First-principles data

[DFT (r2SCAN)] Ni3CoSi8 in Pm-3m, dilute limit of Ga doping (remark: it replaces Si; with a chemical potential of -0.21 eV for the replaced atom): enthalpy of solution from the pure element = -0.28 eV
[DFT (r2SCAN)] AlPtHf in P-62m, (10-10) slab, Hf termination above Pt: E_vac − EF = 3.88 eV
[hybrid DFT (HSE06)] Ta2ZnO6 in Pbcn, N_O, on the 8d position, fractional coordinates 0.24, 0.21, 0.07: (+/0) donor level above the valence band = 1.35 eV, (+/0) donor level below the conduction band = 3.30 eV, (0/-) acceptor level above the valence band = 1.56 eV, (0/-) acceptor level below the conduction band = 3.10 eV
[r²SCAN with HSE06 band edges] Zn4Se3S in P-43m, interstitial H: (+/-) transition level above the valence band = 1.80 eV, (+/-) transition level below the conduction band = 0.78 eV
[r²SCAN with HSE06 band edges] Ca4Si2O7F2 in P21/c, V_Si, 4e (0.23, 0.19, 0.63), under optimal growth conditions for forming this defect: defect formation energy at mid-gap = 4.75 eV
[hybrid DFT (HSE06)] UO5Se in P21/m, (10-1) slab, 2 O termination above O2Se, from the bulk band edges: valence band maximum below the vacuum level = 9.12 eV
[DFT (r2SCAN)] In8Ca19N7 in Fm-3m: shortest Ca–N bond length = 2.34 Å, In–In nearest-neighbor distance = 3.10 Å
[r²SCAN with HSE06 band edges] two-layer pseudowollastonite (CaSiO3), Cl_O, frac. coords [0.23, 0.4, 0.39], Wyckoff symbol 8f: (+/-) transition level above the valence band = 4.65 eV, (+/-) transition level below the conduction band = 1.89 eV